4H-SiC in P63mc, vanadium (V, which isn't a vacancy) on Si's site next to interstitial C, 4H polytype, charge +2, spin 1/2, on the quasi-cubic site of Si, about Cs symmetry, nucleus: Si with 4 C at 1.87 to 1.88 Å, 3.27 Å from the atom with the most spin, mean of 2 alike | DD-PBE0 on HSE06 geometries | spin density integrated over the atom's Voronoi cell 0.010 electrons
gallium nitride (GaN), Ca–Sc defect pair (Ca_Ga–Sc_Ga), charge 0, spin 1/2, about C1 symmetry, nucleus: Sc with 4 N at 2.01 to 2.08 Å, part of the defect, 4.9 Å from the atom with the most spin | PBEsol on HSE06 geometries | spin density integrated over the atom's Voronoi cell 0.001 electrons
silicon (Si), Se–Zn defect pair (Se_Si–Zn_Si), charge +1, spin 1/2, about Cs symmetry, nucleus: Si with 1 Zn at 2.33 Å and 3 Si at 2.33 to 2.34 Å, 4.0 Å from the atom with the most spin | DD-PBE0 on HSE06 geometries (remark: probably depends on the cell's size) | spin density integrated over the atom's Voronoi cell 0.008 electrons
monoclinic hafnium oxide, Mg–Cu defect pair (Mg_Hf–Cuᵢ), charge 0, spin 1/2, about C1 symmetry, nucleus: Hf with 7 O at 2.00 to 2.28 Å, 3.77 Å from the atom with the most spin | HSE06 | spin density integrated over the atom's Voronoi cell 0.003 electrons | d-orbital spin population in the atom's PAW sphere 0.002 electrons
alpha-Al2O3 in R-3c, N on O's site next to interstitial Cu, charge -1, spin 1/2, about C1 symmetry, nucleus: Cu with 1 N at 1.93 Å, 3 O at 2.01 to 2.29 Å and 2 Al at 2.12 to 2.25 Å, part of the defect, 2.12 Å from the atom with the most spin | r²SCAN on HSE06 geometries (remark: this charge is never the stable one) | spin density integrated over the atom's Voronoi cell 0.236 electrons
ordered Hf₀.₅Zr₀.₅O₂ in Pc, Sc–Ti defect pair (Sc_Hf–Ti_Hf), polar orthorhombic phase, Hf and Zr in alternate (001) planes, charge 0, spin 1/2, about C1 symmetry, nucleus: Zr with 7 O at 2.02 to 2.29 Å, 2.28 Å from the atom with the most spin | DD-PBE0 on HSE06 geometries (remark: a lower, rearranged state exists) | spin density integrated over the atom's Voronoi cell -0.008 electrons
germanium (Ge), Ti interstitial defect (Tiᵢ), at the measured lattice, charge +1, spin 3/2, about Td symmetry, nucleus: Ge with 4 Ge at 2.43 to 2.52 Å and 1 Ti at 2.57 Å, 2.57 Å from the atom with the most spin, mean of 4 alike | PBEsol on HSE06 geometries | spin density integrated over the atom's Voronoi cell 0.054 electrons
C in Fd-3m, Sc on C's site, charge 0, spin 1/2, about Cs symmetry, nucleus: Sc with 12 C at 1.86 to 2.64 Å, part of the defect, 1.86 Å from the atom with the most spin | PBEsol on HSE06 geometries | spin density integrated over the atom's Voronoi cell 0.149 electrons
hafnium silicate (HfSiO₄) in I4₁/amd, Si–vacancy defect pair (Si_Hf–Vac_Hf), charge 0, spin 1, about C1 symmetry, nucleus: Si with 4 O at 1.60 to 1.70 Å, 4.42 Å from the atom with the most spin | PBEsol on HSE06 geometries | spin density integrated over the atom's Voronoi cell -0.006 electrons
beta-silicon nitride, Pb replacing Si (Pb_Si), charge -1, spin 1/2, about Cs symmetry, nucleus: Si with 4 N at 1.70 to 1.73 Å, 5.89 Å from the atom with the most spin, mean of 2 alike | r²SCAN on HSE06 geometries (remark: this charge is never the stable one) | spin density integrated over the atom's Voronoi cell 0.003 electrons
aluminum nitride (AlN), Pt replacing Al (Pt_Al), charge -2, spin 1/2, about C1 symmetry, nucleus: Pt with 3 N at 2.06 to 2.18 Å, part of the defect and with the most spin | HSE06 | spin density integrated over the atom's Voronoi cell 0.627 electrons | Ns↑ − Ns↓ in the atom's PAW sphere 0.002 electrons | p-orbital spin population in the atom's PAW sphere 0.013 electrons | d-orbital spin population in the atom's PAW sphere 0.543 electrons
hexagonal lanthanum oxide in P3̄m1, Hf–vacancy defect pair (Hf_La–Vac_La), charge +1, spin 1/2, about C1 symmetry, nucleus: La with 8 O at 2.29 to 2.95 Å, 2.79 Å from the atom with the most spin | PBEsol on HSE06 geometries (remark: a lower, rearranged state exists) | spin density integrated over the atom's Voronoi cell 0.002 electrons
gallium arsenide (GaAs), Ta replacing Ga (Ta_Ga), charge +1, spin 1/2, about D2d symmetry, nucleus: Ta with 4 As at 2.50 Å, part of the defect and with the most spin | DD-PBE0 on HSE06 geometries | spin density integrated over the atom's Voronoi cell 0.754 electrons
zinc oxide (ZnO), Cu–Sn defect pair (Cu_Zn–Sn_Zn), charge +2, spin 1/2, about C1 symmetry, nucleus: Sn with 4 O at 1.95 to 1.96 Å, part of the defect, 3.49 Å from the atom with the most spin | DD-PBE0 on HSE06 geometries | spin density integrated over the atom's Voronoi cell 0.000 electrons
rutile tin dioxide, Au replacing Sn (Au_Sn), charge 0, spin 1/2, about C2h symmetry, nucleus: Sn with 6 O at 2.01 to 2.07 Å, 3.22 Å from the atom with the most spin, mean of 2 alike | DD-PBE0 on HSE06 geometries | spin density integrated over the atom's Voronoi cell 0.001 electrons
magnesium oxide (MgO), B–Na defect pair (B_Mg–Na_Mg), charge +1, spin 1/2, about C1 symmetry, nucleus: Mg with 6 O at 2.02 to 2.15 Å, 2.02 Å from the atom with the most spin | DD-PBE0 on HSE06 geometries | spin density integrated over the atom's Voronoi cell -0.004 electrons
zinc-blende SiGe in F-43m, Ni on Si's site, an ordered alloy, charge -2, spin 1, about C3v symmetry, nucleus: Ge with 4 Si at 2.40 to 2.41 Å, 6.05 Å from the atom with the most spin, mean of 6 alike | HSE06 | spin density integrated over the atom's Voronoi cell 0.017 electrons | Ns↑ − Ns↓ in the atom's PAW sphere 0.003 electrons | p-orbital spin population in the atom's PAW sphere 0.008 electrons | d-orbital spin population in the atom's PAW sphere 0.001 electrons
α-quartz SiO2 in P3221, Ge on Si's site next to Hf on Si's site, charge -1, spin 1/2, about C1 symmetry, nucleus: Si with 4 O at 1.59 to 1.64 Å, 3.08 Å from the atom with the most spin | PBEsol on HSE06 geometries (remark: a lower, rearranged state exists) | spin density integrated over the atom's Voronoi cell 0.010 electrons
indium phosphide (InP), O–O defect pair (O_P–O_P), charge +1, spin 1/2, about Cs symmetry, nucleus: P with 4 In at 2.55 to 2.62 Å, 2.62 Å from the atom with the most spin, mean of 2 alike | PBEsol on HSE06 geometries (remark: this charge is never the stable one) | spin density integrated over the atom's Voronoi cell 0.101 electrons
rutile (titanium dioxide), Mo replacing Ti (Mo_Ti), charge 0, spin 1, about C2h symmetry, nucleus: Ti with 6 O at 1.93 to 1.98 Å, 3.58 Å from the atom with the most spin, mean of 2 alike | PBEsol on HSE06 geometries | spin density integrated over the atom's Voronoi cell 0.045 electrons
BN in F-43m, C on N's site next to a vacancy of N, charge -1, spin 1/2, about Cs symmetry, nucleus: C with 4 B at 1.56 to 1.59 Å, part of the defect, 3.86 Å from the atom with the most spin | r²SCAN on HSE06 geometries | spin density integrated over the atom's Voronoi cell -0.002 electrons
sinoite (disilicon dinitride oxide), Cr replacing Si (Cr_Si), charge +1, spin 1/2, about C1 symmetry, nucleus: Cr with 1 O at 1.70 Å and 3 N at 1.75 to 1.77 Å, part of the defect and with the most spin | PBEsol on HSE06 geometries | spin density integrated over the atom's Voronoi cell 0.939 electrons
gallium phosphide (GaP), P on the Ga site (P_Ga), charge +1, spin 1/2, about C3v symmetry, nucleus: Ga with 4 P at 2.34 to 2.39 Å, 6.14 Å from the atom with the most spin, mean of 3 alike | DD-PBE0 on HSE06 geometries | spin density integrated over the atom's Voronoi cell 0.014 electrons
cubic Y2O3 in Ia-3, Zr on Y's site next to interstitial H, charge -1, spin 1/2, on the Y site with 6 O at a mean 2.28 Å, about C1 symmetry, nucleus: Y with 6 O at 2.25 to 2.35 Å, 3.78 Å from the atom with the most spin | HSE06 | spin density integrated over the atom's Voronoi cell 0.064 electrons | Ns↑ − Ns↓ in the atom's PAW sphere 0.001 electrons | p-orbital spin population in the atom's PAW sphere 0.009 electrons | d-orbital spin population in the atom's PAW sphere 0.031 electrons | f-orbital spin population in the atom's PAW sphere 0.003 electrons